First-principles data

formula; space group; theory; remark; ΔHf [eV per atom]
monoclinic Br1 Cl5 Ge2 Sr1; Cm, #8; r2SCAN+rVV10; doubtful: the cells may differ in a second way, such as a distortion that only some of them made, so their differences needn't come from the stated change; -1.51
rhombohedral Li1 Ni1 Te2; R-3m, #166; DFT-r2SCAN; -; -0.42
monoclinic H1 La1 Se2; P21/m, #11; DFT-r2SCAN; -; -1.47
trigonal Al1 Cu1 W1; P3112, #151; r2SCAN+D3(BJ)+SOC; -; 0.23